With r2SCAN, we obtain for brannerite-type ZnV2O6 (C2/m) an energy of formation of -2.34 eV/atom. With r²SCAN+rVV10, we obtain for MgO$_2$ (Pnnm, no. 58) an energy of formation of -1.90 eV/atom. As measured, MgO2 (Pa-3) has a formation enthalpy of -148.9 kcal/mol (298 K). With r²SCANh, we obtain for BaUO$_4$ (Pbcm, no. 57) an energy of formation of -3.50 eV/atom. Measurements on BaUO4 (Pbcm) find a formation enthalpy of -1997.1 kJ/mol. Calculations on TiVO$_4$(OH) (P-1, no. 2) with r²SCAN+U+rVV10 yield an energy of formation of -2.40 eV/atom. With r²SCAN+rVV10, we obtain for Hf$_2$CBi$_2$ (R-3m, no. 166) an energy of formation of -0.65 eV/atom. Calculations on Y$_2$GeWO$_8$ (I-4m2, no. 119) with r2SCAN yield an energy of formation of -2.89 eV/atom. With r2SCAN, we obtain for Eu3Pt2 (R-3) an energy of formation of -0.95 eV/atom. With r2SCAN, we obtain for MgTi$_4$C$_2$N$_3$ (Immm, no. 71) an energy of formation of -1.43 eV/atom. With r²SCAN+rVV10, we obtain for ordered AcTe$_{0.5}$Se$_{0.5}$ (P4/mmm, no. 123) an energy of formation of -1.78 eV/atom. With r2SCAN, we obtain for Mo$_4$P$_5$ (I4$_1$md, no. 109) an energy of formation of -0.50 eV/atom. Calculations on Cs6Ta5Nb(O2)F34 (P1) with r²SCAN+rVV10 yield an energy of formation of -3.42 eV/atom. With PBEsol, we obtain for ordered Hf$_{0.75}$Zr$_{0.25}$C (Pm-3m, no. 221) an energy of formation of -0.97 eV/atom. With r2SCAN, we obtain for RhPd2As6 (P21/c) an energy of formation of -0.41 eV/atom. Calculations on NiHf(BO$_3$)$_2$ (C2/c, no. 15) with r²SCAN+U yield an energy of formation of -2.73 eV/atom. With r2SCAN, we obtain for HgIn15O24 (P2/c) an energy of formation of -1.73 eV/atom. Calculations on BiV$_2$O$_4$ (Cc, no. 9) with r2SCAN yield an energy of formation of -2.19 eV/atom. With r2SCAN, we obtain for Hf$_3$Zr$_7$TlC$_9$Sb (P3m1, no. 156) an energy of formation of -0.92 eV/atom. Calculations on CuMgGa$_2$Si$_3$BN$_8$ (Pc, no. 7) with HSE06 yield an energy of formation of -0.85 eV/atom. Calculations on Re$_3$GeAs$_6$ (I4/mmm, no. 139) with r²SCAN+rVV10 yield an energy of formation of -0.14 eV/atom. With r2SCAN, we obtain for IrPtGe2 (P21/m) an energy of formation of -0.45 eV/atom. With r2SCAN, we obtain for MgCu$_4$Sn (F-43m, no. 216) an energy of formation of -0.12 eV/atom. Calculations on Ba$_2$N (R-3m, no. 166) with r²SCAN+rVV10 yield an energy of formation of -0.64 eV/atom. With r2SCAN, we obtain for NiPd$_4$Al (Cmmm, no. 65) an energy of formation of -0.44 eV/atom. Calculations on InGa$_{14}$Sb$_3$As$_{12}$ (I-4, no. 82) with r²SCAN+rVV10 yield an energy of formation of -0.37 eV/atom.